[rev-vdW-DF2] α-cristobalite SiO2(101) with a single-silanol density of 4.9 nm⁻², band of the O-H stretch of hydrogen-bonded OH bonded to Ta (one mode per cell) at the reacting site after the step Ta-O-H* + HfCl4 → Ta-O-HfCl3* + HCl (earlier: TaCl5 binds at O-H and loses Cl as HCl, then H2O replaces the grafted group's Cl with OH, releasing HCl (four times)), 1.6 nm² cell (remark: such values missed their lab check in r2SCAN+rVV10; the product may have lower forms): harmonic vibrational frequency = 3297 cm-1
[r²SCAN+rVV10] bare Ru(0001), band of the antisymmetric Mo-Cl stretch of Cl bonded to Mo and Ru (one mode per cell) at the reacting site after the step MoCl3* → MoCl2* + Cl* (earlier: MoCl5 dissociates at its bond to Cl, then the fragment gives Cl to the face), 1.0 nm² cell (remark: such values missed their lab check in r2SCAN+rVV10; other bonds also changed, which the equation doesn't show; the product may have lower forms): harmonic vibrational frequency = 352 cm-1
[r²SCAN+rVV10] a-HfO2 (6.7 OH/nm²), gain peak (mostly the antisymmetric C-H stretch of CH3 bonded to Si) in the infrared difference spectrum (after less before, reacting groups only, field normal to the surface, 20 cm-1 line width) of the step O-H* + SiMe3(NMe2) → O-SiMe3* + HNMe2, 1.2 nm² cell (remark: such values missed their lab check in r2SCAN+rVV10; one small patch, and a learned potential made the glass; the product may have lower forms): harmonic vibrational frequency = 3071 cm-1
[r²SCAN+rVV10] otherwise H-saturated Si(111) surface, band of the Si-H stretch of SiH bonded to three Si (one mode per cell) beside the reacting site before the step SiH2Cl2(g) → SiH2Cl* + Cl* (at two neighbouring top atoms (bare Si and bare Si)), 1.2 nm² cell: harmonic vibrational frequency = 2147 cm-1, anharmonic wavenumber ν̃_anh (Morse approximation) = 2068 cm-1, harmonic band position after H → D exchange = 1544 cm-1
[PBEsol] a-InGaZnO4 (6.9 OH/nm²), band of the bend of OH bonded to Ga (the higher in wavenumber of 2 such; one mode per cell) at the reacting site before the step O-H* + O-ZnEt* → (O)2Zn* + C2H6 (earlier: ZnEt2 binds at O-H and loses Et as C2H6), 1.2 nm² cell (remark: such values missed their lab check in r2SCAN+rVV10; one small patch, and a learned potential made the glass): harmonic vibrational frequency = 1023 cm-1